First-principles data

compound  space group  system  method  remark  result
InGaZnO4  P2/m  W on In's site next to a vacancy of Zn, Ga and Zn ordered in rows, charge 0, spin 1/2, on the In site with 6 O at a mean 2.19 Å, about C1 symmetry, nucleus: In with 6 O at 2.15 to 2.22 Å, 3.32 Å from the atom with the most spin  DFT-HSE06  sensitive to the k-mesh; rough, as it's sensitive to the k-mesh; the isotropic part lacks core polarization  isotropic ¹¹⁵In hyperfine coupling a 193 MHz; axial ¹¹⁵In hyperfine coupling b (A∥ = a + 2b) 2.72 MHz
reaction N2H4* → 2 NH2* on Rh(111) precovered with 2.5 Me-amd per nm²  -  1.57 nm² cell, Me-amd: N,N'-dimethylacetamidinate  r²SCAN+rVV10//rev-vdW-DF2  the same calculation in rev-vdW-DF2 missed its lab check on clean surfaces' barriers; the slab's lower magnetic state isn't used  activation barrier from the adsorbed reactant 0.59 eV; reverse activation barrier from the separately adsorbed products 2.03 eV
F dopant at the O site of amorphous In-Ga-O with cation ratio In:Ga = 1:5  -  at an O site originally bonded to Ga at 1.84 Å, Ga at 1.87 Å, In at 2.09 Å  HSE06 (relaxed in HSE06)  a learned potential made the glass; not checked against measurements; one site in one model; includes a lasting rearrangement of the glass  Fermi level, counted upwards from the conduction band minimum, at which the ion takes two electrons and parts into a neutral O vacancy and a distant ion (charge +1) 0.55 eV
1T-SnS2 monolayer, free-standing, with one top-side S point vacancy and one V atom  -  -  r²SCAN+rVV10  this method missed its lab check; a lower state that displaces an atom of the sheet isn't counted  binding energy (at its deepest site, against the free atom, positive if bound) 6.21 eV; energy relative to bulk V (at its deepest site) -1.30 eV; energy relative to an adatom on the pristine sheet (at its deepest site) -1.70 eV
bare Si(100), with buckled dimers (p(2×2))  -  F atom (bonded to Ta, and to Si of the surface) of intact adsorbed TaF5, coverage 0.85 per nm²  HSE06 ΔSCF on r²SCAN+rVV10 geometries  not checked against measurements; partly dissociated, with a bond stretched by over 18%  core-level F 1s binding-energy shift (relative to F bonded to Ta in gaseous TaF5, a mean over 5 such atoms) -1.94 eV
clean Al(111) single-crystal surface  -  ordered monolayer of the amine C12H27N (R-NH2 → RNH2*, R = dodecyl), 4.84 molecules per nm², 1 per cell  BEEF-vdW on rev-vdW-DF2 geometries  not checked against measurements  work function of the uncoated surface 4.32 eV
tetragonal P42/nmc Hf0.5Zr0.5O2 co-doped with Sc on 6.25% of cation sites and Cl on 3.12% of anion sites  -  stress-free, one quasi-random Hf15Zr15Sc2O62Cl2 cell  r²SCAN+rVV10  the tetragonal cell is distorted, and is tetragonal only on average  effective coordination number of O 3.4; mean bond length of O 2.140 Å; effective coordination number of Cl 3.4; mean bond length of Cl 2.545 Å
a-La2O3/a-SiO2 interface with a nearby oxygen vacancy  -  1.5 Å into the amorphous SiO2 from interface 2, at a site bonded to 1 La + 2 Si  HISS  one site in one model; shallow levels aren't counted; includes a wider rearrangement of the stack  stable charge with the Fermi level at the VBM of amorphous La2O3 2 e; stable charge with the Fermi level at the CBM of amorphous La2O3 0.00 e
initially bare Mo(110), then modified (added F: 4.8 per nm²)  -  recoil ejection of MoF from the surface, kick along the outward normal to the group MoF as a whole with ligands that it shared with its neighbours, which has 10 Mo-Mo, 1 Mo-F and 2 F-Mo bonds to the surface and whose Mo lies 1.37 Å below the highest atom, 0.84 nm² cell at 0 K, one trajectory after a recoil of 9.81 eV  r²SCAN molecular dynamics  -  rise of the MoF (at 14.33 fs) 0.56 Å; rise of the MoF (at 29.41 fs) 1.07 Å; rise of the MoF (at 46.13 fs) 1.57 Å; rise of the MoF (at 63.99 fs) 2.04 Å; rise of the MoF (at 86.7 fs) 2.55 Å; rise of the MoF (at 112.85 fs) 3.04 Å
alpha-alumina  -  N_O-Cu_i, charge +2, spin 1, about C1 symmetry, nucleus: O with 1 Cu at 1.93 Å and 4 Al at 1.93 to 2.09 Å, 1.93 Å from the atom with the most spin, mean of 2 alike  r²SCAN on HSE06 geometries  in a test radical the isotropic part was over 25% off the all-electron value  isotropic ¹⁷O hyperfine coupling a -25.9 MHz; axial ¹⁷O hyperfine coupling b (A∥ = a + 2b) -13.4 MHz
ZrC (zirconium carbide)  Fm-3m, no. 225  Pd_C defect  optB86b-vdW on r²SCAN geometries  not checked against measurements  solution energy (against bulk Pd and diamond) 3.47 eV
a shorted capacitor of wurtzite ZnO (0001) between N-ended VN(111) electrodes  -  8 cation planes thick, rock-salt VN strained to fit the film, abrupt single-domain model  RPBE on r²SCAN+rVV10 geometries  the same calculation in r2SCAN+rVV10 missed its lab check; an electrode reconstructed; a band edge is near the Fermi level in r2SCAN+rVV10, so carriers may spill into the film; includes any change in the interface's bonding  change in the electron barrier on polarization switching (pointing away from the electrode minus toward it) 0.71 eV